First-principles data

Mg<sub>2</sub>Cd<sub>3</sub>HgTe<sub>6</sub> in P3m1, No. 156 was studied in HISS+SOC, where its theoretical band gap equals 1.24 eV.

YTiPt4Al2 in P-6m2 (on the lattice of YScPt4Al2) was studied in SCAN, where its density of states N(E) averaged over approximately E<sub>F</sub> ± 0.2 eV equals 0.614 states/eV per atom.

Li2Cd2BrCl5 in P1 was studied in AM05, where its electron effective mass equals 0.41 mₑ.

Within DFT-PBEsol, Cu<sub>2</sub>CoI<sub>4</sub> in I-42m, No. 121 is found to have a lattice constant a of 5.915 Å, a lattice parameter c of 11.56 Å, a theoretical density of 5.695 g/cc and a ⟨d<sub>NN</sub>⟩ of 2.539 Å.

Sr<sub>2</sub>Ni<sub>2</sub>Ru<sub>2</sub>Si<sub>3</sub>Ge in C2, No. 5 (-1.5% (001) biaxial strain) was studied in HSE12s+SOC, where its V/N equals 17.0 A^3/atom.

IrNiSn4 in R-3m was studied in DFT-r2SCAN, where its theoretical density equals 9.653 g/cc, its ⟨d<sub>NN</sub>⟩ equals 2.704 Å, its lattice constant a equals 4.461 Å, its lattice parameter c equals 21.73 Å and its average distance from the Ir site to its 8 nearest neighbors equals 2.744 Å.

YScZr in I4mm was studied in DFT-HSE06, where its density of states N(E) averaged over approximately E<sub>F</sub> ± 0.2 eV equals 1.205 states/eV per atom and its mean Fermi velocity ⟨v<sub>F</sub>⟩ equals 2.776 10⁵ m/s.

Within DFT-HSE06, Ba3NiO4 in R-3c (+2.4% uniaxial strain along [11-20], other dimensions held) is found to have a largest single-site spin moment (m<sub>max</sub>) of 1.526 μB, a strain-induced change in total energy of 4.214 meV per atom and a stress along the uniaxial loading direction (positive for tension) of 2.900 GPa.

Within DFT-HSE06, AgSnBr<sub>3</sub> in P1, No. 1 (fixed AgSnCl<sub>3</sub> cell) is found to have a theoretical band gap of 2.89 eV.

PbMg<sub>2</sub>H<sub>6</sub> in P4/mmm, No. 123 was studied in AM05+SOC, where its V/N equals 12.7 A^3/atom.

BaLi3 in Pmmm was studied in MS-PBEl, where its V/N equals 32.2 A^3/atom.

Within DFT-PBEsol, Gd<sub>3</sub>Pd<sub>5</sub>RhIn<sub>3</sub> in Imm2, No. 44 is found to have a theoretical band gap of 0.00 eV.

Within DFT-r2SCAN, Zn<sub>2</sub>SnPbSb<sub>4</sub> in I-4, No. 82 (external pressure of 1.5 GPa) is found to have a V/N of 31.3 A^3/atom.

Within DFT-HSE06, AgCuAsO<sub>4</sub> in I-4, No. 82 (remark: doubtful: it relaxed to a cell whose proportions differ from the given one's by over 8%) is found to have a softest optical mode frequency at q = 0 (negative if unstable) of 65.64 cm^-1.

Within DFT-r2SCAN, NbV<sub>3</sub>Pd<sub>8</sub> in C2/m, No. 12 is found to have a density of states N(E) averaged over approximately E<sub>F</sub> ± 0.4 eV of 0.763 states/eV per atom, a Hill shear modulus of 79.26 GPa, an E<sub>VRH</sub> of 211.4 GPa, an isotropic Poisson ratio (VRH) of 0.334, a polycrystalline longitudinal sound velocity of 5.505 km s⁻¹ and a polycrystalline transverse sound velocity of 2.751 km s⁻¹.

TiMoRu3Ir3 in P4mm was studied in DFT-PBEsol (remark: without LO-TO splitting), where its ω<sub>max</sub>(Γ) equals 257 cm^-1.

Within vdW-DF-cx, BaHN in Pnma, No. 62 (remark: doubtful) is found to have a harmonic average of the effective mass of holes over crystal directions of 0.742 mₑ.

Within PET-OMat-S (machine-learned potential), Cu<sub>2</sub>HgPbS<sub>4</sub> in I-42m, No. 121 (+2% (001) biaxial strain) is found to have a V/N of 23.0 A^3/atom.

Within DFT-r2SCAN, Ba<sub>2</sub>AgAsO<sub>6</sub> in I4/m, No. 87 is found to have a V/N of 13.7 A^3/atom.

Within DFT-PBEsol, CaMnRhP<sub>2</sub> in I-4m2, No. 119 is found to have an elastic constant C<sub>33</sub> of 141.0 GPa, an elastic constant C<sub>44</sub> of 85.63 GPa, an isotropic Poisson ratio (VRH) of 0.201, a polycrystalline longitudinal sound velocity of 6.395 km s⁻¹, a polycrystalline transverse sound velocity of 3.911 km s⁻¹ and an elastic Debye temperature θ<sub>D</sub> of 522.2 K.

Within HSE03, MgCdSeS in Pmm2 is found to have a theoretical band gap of 1.46 eV.

Within DFT (LDA), AgSn<sub>2</sub> in R-3m, No. 166 is found to have a softest optical mode frequency at q = 0 (negative if unstable) of 96.25 cm^-1.

FrScTe<sub>2</sub> in P6<sub>3</sub>/mmc, No. 194 was studied in DFT-r2SCAN, where its softest optical mode frequency at q = 0 (negative if unstable) equals 30.30 cm^-1, its mean high-frequency relative permittivity equals 7.121 and its orientationally averaged refractive index in the long-wavelength limit equals 2.669.

Within GFN1-xTB (tight binding), Bi<sub>4</sub>Te<sub>4</sub>SeS in P2/m, No. 10 (remark: doubtful: it relaxed to a cell whose proportions differ from the given one's by over 8%) is found to have a compression modulus of 60 GPa.